First-principles data

La2Hg6Cd8Zn3 in No. 166, non-spin-polarized; r2SCAN meta-GGA; E_form: -0.2 eV/atom
UBe16C9 in No. 194; r2SCAN meta-GGA; E_form: -0.3 eV/atom